Q: What does SCAN give for HfZr₂In in P4/mmm (remark: doubtful)?
A: The average Fermi velocity is 3.186 10⁵ m/s.

Q: What does DFT (PBEsol) give for Y6ScInN8 in C2/m?
A: The mean atomic volume is 13.7 Å³ per atom.